tin molybdenum sulfide (SnMoS4) (P-6m2), Nb-on-Mo substitution (Nb_Mo), 1 in 4 by GGA-PBE (remark: doubtful: it includes the strain energy of another functional's geometry) -> substitution energy -1.2 eV
WC-type NTa by WC -> density of states within about 0.2 eV of the Fermi level 0.037 states/eV per atom
rubidium tin fluoride (Rb2SnF6) (P-3m1), (11-20) surface plane, 9.3 Å film by r²SCAN -> ionization energy 8.6 eV
gallium aluminum arsenide (GaAl5As6) (C2/m), neutral Ga on the Al site (Ga_Al) (site 3 of 3), 36-atom cell by PBE+D4 -> density of states within about 0.4 eV of the Fermi level 0.294 states/eV per atom